Within r2SCAN-D4/SMD//B3LYP-D4, the aqueous cleavage of the Si-Si bond of Si(OH)3-SiH2BH3⁻ (a cluster model of boron-doped silicon) by water (direct mechanism in pure water, no adduct, 3 extra explicit H2O, alternative to the lowest-energy path found) (remark: this method missed its lab check) is found to have a maximum Gibbs energy rise from the reactants or any minimum to a later transition state at 25 °C of 151.5 kJ mol⁻¹. the aqueous oxidation of the Si-H bond of Si(OSiH3)(SiH3)2-H (a cluster model of silicon's native oxide) by H2O2 with HCl (3 further explicit waters, etchant at 1 mol/L, its parts already together, an alternative to the lowest path found, one-step oxidation) was studied in r2SCAN-D4/SMD//B3LYP-D4 (remark: this method missed its lab check), where its maximum Gibbs energy rise from the reactants or any minimum to a later transition state at 25 °C equals 75.9 kJ mol⁻¹. Within PBE0-D3(BJ)/SMD//B3LYP-D4, the aqueous cleavage of the B-O bond of B(OH)2-OSi(OH)3 (a cluster model of borosilicate glass) by OH⁻ (2 further explicit waters, etchant at 1 mol/L, associative path) (remark: this method missed its lab check) is found to have a maximum Gibbs energy rise from the reactants or any minimum to a later transition state at 25 °C of 55.5 kJ mol⁻¹ and a log₁₀(k$_{TST}$/s⁻¹) per bond (25 °C, [etchant] = 1 M) of 3.1. In–O bond rupture by aqueous H$_3$PO$_4$ attack on indium silicate modeled as the [In(OH)$_3$–OSi(OH)$_3$]⁻ cluster (+3 explicit H₂O, c(etchant) = 1 mol/L, metal first coordinates the entering group, alternative to the most favorable path found) was studied in ωB97M-V/SMD//B3LYP-D4 (remark: this method missed its lab check; a structure keeps a stray imaginary mode; the metal has fewer neighbors than in many solids, so may react far more easily than its film; the metal may hold too few waters; ωB97M-V's barriers on metals are below measured ones; forms with a further bridge, which can be much lower, were left out), where its maximum Gibbs energy rise from the reactants or any minimum to a later transition state at 25 °C equals 43.8 kJ mol⁻¹.